Simulation summary

Compound & System & Theory & Remark & Mixing energy relative to isostructural GeSe and GeS sheets [meV atom⁻¹] \\
\hline
Ge4SeS3 & sheet & DFT (LDA) & - & 5.047 \\
ordered GeSe0.5S0.5 & sheet & HSEsol & doubtful: it includes the strain energy of another functional's geometry & 3.649 \\